DFT results

When a freestanding (111)-oriented monoclinic HfO2 (P21/c) thin film with a thickness of 3 cation layers (4 H2O adsorbed on each surface per 49 Å² cell) is calculated with r2SCAN+rVV10 (remark: not checked against measurements; sensitive to the arrangement of H; the k-mesh can miss a band edge), the ionisation energy I (mean of top and bottom faces) is 6.34 eV, the EA (average of both surfaces) is 1.39 eV and the computed band gap (counting any surface states) is 4.94 eV. When a free-standing (-111) film of 10 cation layers cut from monoclinic (P21/c) ZrO2 (bare) is calculated with r2SCAN+rVV10 (remark: not checked against measurements; the k-mesh can miss a band edge), the ionisation energy I (mean of top and bottom faces) is 6.85 eV, the EA (average of both surfaces) is 3.01 eV and the computed band gap (counting any surface states) is 3.85 eV.